{"compound": "Sr₂Pd₄BiSb", "space_group": "C2/c, No. 15", "method": "vdW-DF-C09", "remark": "doubtful: it includes the strain energy of another functional's geometry", "energy of mixing from SrPd2Bi and SrPd2Sb in the Pmmn structure [meV/atom]": -0.372}